Relaxed structures from a DFT study of the gas-phase addition Nb((CH3)3CN)(N(CH3)2)3 + BH3 → NbH(BH2NC(CH3)3)(N(CH3)2)3

They can include metastable forms and fragments. Learned potentials proposed many of the starting structures.

A free molecule (1 B, 10 C, 30 H, 4 N and 1 Nb atoms, singlet), relaxed in ωB97X-D3(BJ):
46
pbc="F F F"
Nb 0.165 0.61 0.574
B -2.211 0.801 -0.311
H -3.354 0.91 -0.652
H -1.794 1.609 0.531
N -1.271 -0.119 -0.7
C -1.413 -1.225 -1.657
C -1.608 -0.646 -3.065
H -1.717 -1.453 -3.807
H -0.747 -0.024 -3.35
H -2.512 -0.018 -3.1
C -2.625 -2.08 -1.264
H -2.739 -2.932 -1.953
H -3.551 -1.486 -1.296
H -2.501 -2.473 -0.243
C -0.148 -2.088 -1.61
H -0.012 -2.515 -0.605
H 0.748 -1.496 -1.851
H -0.215 -2.918 -2.33
C -1.87 -0.478 2.618
H -2.457 -0.742 1.727
H -2.327 0.419 3.08
H -1.967 -1.31 3.34
N -0.471 -0.268 2.28
C 0.312 -0.116 3.498
H 1.371 0.053 3.26
H -0.039 0.74 4.106
H 0.238 -1.027 4.123
C 3.243 0.346 0.409
H 3.904 0.277 1.294
H 3.125 1.406 0.156
H 3.76 -0.166 -0.426
N 1.951 -0.262 0.682
C 2.115 -1.647 1.1
H 1.148 -2.083 1.381
H 2.787 -1.718 1.977
H 2.559 -2.259 0.292
C 1.247 1.761 -1.813
H 1.212 0.665 -1.925
H 0.583 2.194 -2.586
H 2.285 2.073 -2.039
N 0.842 2.164 -0.476
C 0.968 3.589 -0.284
H 0.374 4.149 -1.033
H 0.616 3.863 0.719
H 2.021 3.921 -0.389
H -0.027 1.997 1.617
